PBEsol predicts that a (110) surface slab of PdNiCu4 (slab thickness of about 9 Å) has a lattice constant a of 3.736 Å, a lattice constant b of 10.07 Å, a mean distance to the nearest neighbour of 2.444 Å and a height between the outermost atoms of 7.808 Å.
r2SCAN predicts that Zr substituting for La in LaRuFeP2 in I-4m2 (1 in 5) has a lattice constant a of 3.916 Å, a lattice constant c of 10.55 Å, a mean distance from the doped site to its 16 nearest neighbours of 3.186 Å and a change in volume per atom of -4.239 %.
r2SCAN gives N substituting for O in YbBi2O4I in P4/mmm (1 in 16) a lattice constant a of 3.895 Å, a lattice constant c of 9.699 Å, a mean distance from the doped site to its 4 nearest neighbours of 2.292 Å and a change in volume per atom of 0.058 %.
r2SCAN predicts that Cr2Se3 in P-31c has a lattice constant a of 6.333 Å and a lattice constant c of 11.79 Å.